When ZrTi2N [Cmmm] is calculated with G0W0@r2SCAN, the hot-electron lifetime at 2 eV (G0W0) is 5.6 fs, the inelastic mean free path (IMFP) of 2 eV electrons from G₀W₀ is 2.1 nm, the inelastic mean free path (IMFP) of 5 eV electrons from G₀W₀ is 0.3 nm, the quasihole lifetime at 2 eV from one-shot GW is 2.5 fs and the inelastic scattering length of holes at 2 eV in the G0W0 approximation is 0.7 nm.
When Ba3Sn2O7 [I4/mmm] is calculated with AMSET without the carriers' screening of phonons (r2SCAN's bands fitted to HSE06's, with spin-orbit coupling), the μe (AMSET, 900 K) is 8 cm²/(V s), the maximum n-type power factor at 900 K (AMSET) is 2.2 μW/(cm K²), the AMSET-predicted Seebeck coefficient α at 900 K for 10¹⁹ cm⁻³ electron doping is -307 μV K⁻¹, the peak n-type ZT at 900 K with an assumed lattice thermal conductivity is 0.16, the AMSET-calculated n-type mobility at 900 K along the axis with the second-highest mobility is 10 cm²/(V s) and the intrinsic electron–polar-phonon scattering rate at 900 K is 524.2 per ps.
When Cu₂O₄Sr [I4₁/a] (temperature: 300) is calculated with Boltzmann equation in PET-MAD, on a structure that the potential relaxed and DFT didn't, the isotropic average of the lattice thermal conductivity κl at room temperature from MLP-based BTE calculations is 12.46 W/(m·K), the lattice contribution to the thermal conductivity at room temperature, maximum over all directions (Boltzmann transport, machine-learnt potential) is 12.47 W/(m·K), the κL along the lowest-κ direction at room temperature (MLIP, BTE) is 12.43 W/(m·K), the anisotropy factor κ_lat(max)/κ_lat(min) at room temperature from the BTE with MLIP force constants is 1.00, the isotropic average of κl at room temperature in the absence of isotopic disorder (MLFF-based Boltzmann transport calculation) is 12.54 W/(m·K) and the average phonon linewidth-to-frequency ratio at room temperature from the Boltzmann transport equation with a machine-learned interatomic potential is 1.39 %.
We ran DFT (r2SCAN) on CdMg₂S₄Zn [I4̄2m] and found that its K0 is 64 GPa.